MgH₂OCl₂(1 0 0) (Pnma), film thickness 8.8 Å
functional: TASK
electron affinity χ: 0.44 eV

Ta₂NbWS₈ (P6̄m2), neutral vacant S site (VS) (site 3 of 4), 36-atom host supercell, chemical potentials taken from the elemental phases
functional: DFT (LDA)
remark: doubtful: it includes the strain energy of another functional's geometry
defect formation enthalpy ΔH_f: 3.15 eV

Pb₃CdS₄(1 0 0) (Imm2), film thickness 10.1 Å
functional: r2SCAN+rVV10
specific surface energy: 0.67 J m-2

Al3BAs4 (Cm)
functional: PET-MAD-S 1.6 (machine-learned potential)
modulus of rigidity (Hill average): 52.33 GPa
modulus of elasticity (Hill average): 128.5 GPa
Hill-averaged Poisson ratio: 0.228
Vickers hardness predicted by an empirical model: 7.902 GPa
longitudinal acoustic velocity (polycrystalline average): 6.111 km s⁻¹
v_t (polycrystal): 3.629 km s⁻¹

YZnSbO (P4/nmm), neutral vacant Sb site (VSb), 32-site supercell
functional: hybrid DFT (HSE06)
remark: doubtful: the moment doesn't fit the electron count, so bands are partly filled on this k-mesh
calculated HOMO-LUMO gap: 0.000 eV
net spin magnetic moment per cell: 0.500 μ_B
largest atomic spin magnetic moment: 0.080 μ_B

Heusler YCu₂In
functional: HISS
density of states within about 0.2 eV of the Fermi energy: 0.248 states/eV per atom
mean Fermi velocity ⟨v_F⟩: 8.656 10⁵ m/s

ordered As₂S₁.₅Te₁.₅ (Cm), isolated sheet, 2-layer-thick film
functional: r2SCAN+D3(BJ)
remark: doubtful
ionization potential: 6.06 eV

TaNb₂N₃ (P3̄m1), neutral vacant Ta site (VTa), 48-atom host supercell, chemical potentials taken from the elemental phases
functional: MS1
remark: doubtful: it includes the strain energy of another functional's geometry
defect formation enthalpy ΔH_f: 1.25 eV

LaRuIn₅ (P4/mmm), neutral vacant Ru site (VRu), 28-atom host supercell, chemical potentials taken from the elemental phases
functional: DFT (r2SCAN)
defect formation enthalpy ΔH_f: 0.81 eV

Ba₂AuP (Fm3̄m)
functional: hybrid DFT (HSE06)
calculated smallest direct gap: 1.312 eV
directionally averaged hole effective mass (harmonic mean): 0.247 m_e

SrCO₃ (strontium carbonate) (Imm2), B substitutional on C (BC), site fraction 1/8
functional: MS0
remark: doubtful: it includes the strain energy of another functional's geometry
substitution energy E_sub: -0.93 eV

CdCo₂F₆(101̄0) (P3̄1m), film thickness 13.4 Å
functional: DFT (PBEsol)
electron affinity χ: 4.96 eV

Ba2CaPd3O6 (Fmmm), Ga substituting for Pd (site 2 of 2), 1 in 6
functional: hybrid DFT (HSE06)
a-axis lattice constant: 8.741 Å
lattice parameter b: 11.75 Å
c lattice constant: 15.01 Å
average nearest-neighbor distance at the 4-coordinate dopant site: 1.945 Å
ΔV_atom/V_atom: 1.879 %

CsCr₅S₈ (C2/m), neutral interstitial He atom (Heᵢ), 28-atom host supercell, chemical potentials taken from the elemental phases
functional: hybrid DFT (HSE06)
remark: not the ground state; doubtful: it includes the strain energy of another functional's geometry
defect formation enthalpy ΔH_f: 0.66 eV

ordered GaTe₀.₅S₀.₅, neutral vacant S site (VS) in a sheet, 48-site supercell
functional: DFT (PBEsol)
remark: doubtful
ionization potential: 4.76 eV

BiSF (Pnma), isolated sheet, 2-layer-thick film
functional: vdW-DF2
electron affinity χ: 4.38 eV

BaYPd₂Ga₂ (P3̄m1)
functional: PET-MAD-S 1.6 (machine-learned potential)
modulus of rigidity (Hill average): 21.30 GPa
modulus of elasticity (Hill average): 57.44 GPa
second-order elastic constant C11: 108.6 GPa
second-order elastic constant C12: 54.97 GPa
second-order elastic constant C13: 48.50 GPa
second-order elastic constant C33: 68.21 GPa

MnAgIn2S4 (I-42m)
functional: DFT (PBEsol)
magnetic moment: 0.52 μ_B/atom

ordered Mg₀.₅Zn₀.₅O (Pmm2), Ag substitutional on Zn (AgZn) (site 2 of 3), site fraction 1/8
functional: DFT (PBEsol)
net spin magnetic moment per cell: 1 μ_B
largest atomic spin magnetic moment: 0.278 μ_B

YSc2N (R-3m), (11-20) surface, 6.5 Å film
functional: DFT (PBEsol)
specific surface energy: 1.40 J m-2

CaCuAs (P31m), neutral Ca vacancy, 27-atom cell, from the pure elements
functional: hybrid DFT (HSE06)
remark: doubtful: it includes the strain energy of another functional's geometry
defect formation enthalpy ΔH_f: 3.88 eV

CaRhGa3 (I4mm), neutral Ga-on-Rh antisite, 25-atom cell
functional: hybrid DFT (HSE06)
density of states within about 0.4 eV of the Fermi energy: 0.363 states/eV per atom

K₃LaF₆ (C2/m)
functional: hybrid DFT (HSE06)
calculated smallest direct gap: 7.961 eV

Cu₂ZnSiSe₄ (copper zinc silicon selenide) (P1)
functional: hybrid DFT (HSE06)
ΔE_f: -0.55 eV/atom